Calculated properties

| crystal | system | functional | remark | ¹⁷O QCC (C_Q) [MHz] | η (EFG) |
|---|---|---|---|---|---|
| InGaZnO4 (amorphous, quench rate = 3 K/ps) | O atom (bonded to 1 In, 1 Ga and 1 Zn; 3.06 Å from the defect) at interstitial H (charge -1; as a hydroxyl; nearest metals Zn at 2.3 Å, Ga at 2.3 Å, In at 2.5 Å, Ga at 2.8 Å and In at 2.8 Å) | DFT-r2SCAN | such values missed their lab check; a learned potential made the glass; it may ionize in a larger cell; metals trap two of the electrons, and in HSE06 such forms are almost never as stable as charge +1 | 5.45 | 0.44 |